First-principles data

Task: estimate the r²SCAN result for the substitutional In-Rh pair (both on Cu sites) in Cu [Fm-3m] (4.42 Å pair in a 108-site cell, parent sites 4.37 Å apart, 2 host atoms common to both first shells).
Answer: change in relaxation volume upon pair formation 0.1 Å³, largest displacement among the host lattice atoms 0.09 Å, Bader charge on In 0.44 e, nearest In–Cu separation 2.60 Å, displacement of In from the ideal lattice site 0.02 Å and Bader charge on Rh -0.43 e